Calculated properties

Calculations on Zr21Sc15B4C36 in No. 99 with DFT (r2SCAN) yield a net magnetic moment of 0.00 μB per atom.
Calculations on the (010) surface of CuInTiS3 in Cmcm with r2SCAN+rVV10 yield an ionization potential of 4.73 eV.